Computed values

hydroxylated (001) surface of monoclinic HfO2 with 7.6 bridging OH groups per nm², band of the Hf-O stretch of O bonded to Hf and Mo (mixed with the antisymmetric Hf-O stretch of OH bonded to two Hf; one mode per cell) at the reacting site after the step O-H* + MoO2Cl2 → O-MoO2Cl* + HCl, supercell cross-section 1.1 nm² / rev-vdW-DF2 (remark: not checked against measurements; the product may have lower forms; less sure, as it couples to atoms that were held) / infrared intensity (per cell, field normal to the surface) 2.8 km/mol
Ni(111) (clean surface), ordered monolayer of the phosphonic acid C10H6F17O3P (R-PO(OH)2 → RPO3H* + ½ H2, R = 1H,1H,2H,2H-perfluorodecyl), packing density 3.21 molecules/nm², 1 per supercell / r2SCAN+rVV10 on rev-vdW-DF2 geometries (remark: this kind of calculation missed its lab check; such changes were mostly too negative) / change in work function on coating 0.26 eV
clean amorphous Al2O3, surface Al atom (bonded to 3 O, and to Cl of the adsorbate; 0.2 Å below the adsorbate-free surface's top heavy atom) beside intact adsorbed ZrCl4, adsorbed at an areal density of 0.90/nm² / r2SCAN+rVV10 (remark: one small patch, and a learned potential made the glass; at best metastable, as a reacted form is lower) / shortest bond length Al-O 1.68 Å / longest bond length Al-O 1.78 Å / bond length Al-Cl (to the adsorbate) 2.25 Å
indium gallium zinc oxide (#10), V_Ga-Sn_Ga pair, cation-ordered structure, total magnetic moment 2 μB for q = 0 and 1 μB for q = -1 / DD-r2SCAN + one-dimensional multiphonon theory with HSE06 coupling (remark: one charge is never the lowest (negative U); the spin is unsure; from an extrapolated curve; other routes probably dominate; such values missed their lab check badly, and real capture can be far faster) / direct multiphonon capture cross-section at 300 K (hole capture at charge -1) 2.7e-16 cm²
amorphous Si2N2O with NH2, OH and NH surface densities of 1.7, 3.4 and 3.4 nm⁻², respectively, etch step (*NH)2(*O)Si(OH) + HF(g) → (*NH)2(*O)SiF + H2O(g) (HF replacing OH), Si site, starting coordination 2 O (1.62, 1.66 Å) + 2 N (1.70, 1.73 Å), rupture of the 1.62 Å bond, lateral cell area 1.18 nm² / RPBE//r2SCAN+rVV10 (remark: not checked against measurements; one patch of a glass that a learned potential made; one site of one small amorphous model; the surface is metastable, as it has a lower form) / adsorption energy before reaction (negative if bound) -0.48 eV
amorphous In-Ga-O with In:Ga = 1:2, O atom (bonded to 3 Ga; 2.92 Å from the defect) at an O vacancy (charge 0; the missing O was bonded to 3 Ga; nearest metals Ga at 1.6 Å, Ga at 1.7 Å, Ga at 2.3 Å, Ga at 2.9 Å and Ga at 3.1 Å) / HSE06 on r2SCAN geometries (remark: such values missed their lab check; a learned potential made the glass) / quadrupole coupling C_Q of ¹⁷O 4.99 MHz
Al(111) surface, no adsorbates or surface termination groups, reaction OMe* + H* → MeOH (ligand's removal by adsorbed hydrogen; following MeOH → OMe* + H*), periodic surface cell, 1.10 nm² / RPBE//r2SCAN+rVV10 (remark: not checked against measurements) / reaction energy (to the separated products) 0.18 eV / reaction energy (to the adsorbed products, before desorption) 0.14 eV / desorption energy of the gaseous product 0.04 eV
the gas-phase protolysis SiH2Cl2 + HBr → SiH2BrCl + HCl / transition-state theory with Eckart tunneling on PBE0-D3(BJ)//ωB97X-D3(BJ) (remark: the same calculation in ωB97M-V missed its lab check on rates) / log10 of the rate constant in cm³ molecule⁻¹ s⁻¹ (100 °C, high-pressure limit) -31.2 / log10 of the rate constant in cm³ molecule⁻¹ s⁻¹ (200 °C, high-pressure limit) -27.3 / log10 of the rate constant in cm³ molecule⁻¹ s⁻¹ (300 °C, high-pressure limit) -24.7 / log10 of the rate constant in cm³ molecule⁻¹ s⁻¹ (400 °C, high-pressure limit) -22.9
amorphous oxide with a metal composition of In:Ga:Zn = 1:3:6, O atom (bonded to 1 Ga and 3 Zn at 1.85 to 2.16 Å), quenched structure 5, no defects / r²SCAN (remark: such values missed their lab check; a learned potential made the glass) / quadrupole coupling C_Q of ¹⁷O 3.11 MHz / field-gradient asymmetry η 0.59
the aqueous cleavage of the Si-Ge bond of Si(OH)3-Ge(SiH3)3 (a cluster model of SiGe) by OH⁻, 3 further explicit waters, etchant at 1 mol/L, associative path / ωB97M-V/SMD//B3LYP-D4 (remark: this method missed its lab check) / electronic energy of the product complex relative to the separated reactants -164.7 kJ/mol
silicon (space group Fd-3m) substitutionally doped with nitrogen to 2.3×10²⁰ atoms/cm³ (0.463 atomic percent), neutral dopant in a 3m configuration, repeated periodically, cell clamped at the dopant-free r2SCAN lattice, SO coupling ignored / LAK on r2SCAN geometries (remark: not checked against measurements; another form is close in energy, and other methods may prefer it; other states lie between the host-like edges) / calculated change in the band gap on doping (between the host-like band edges) 0.001 eV
clean MgO(100), ligand transfer O* + PF5 → O-PF4* + F*, which hands F to a top Mg atom (originally bonded to 5 O), 1.41 nm^2 surface supercell / RPBE//r2SCAN+rVV10 (remark: not checked against measurements) / adsorption energy before reaction (negative if bound) -1.49 eV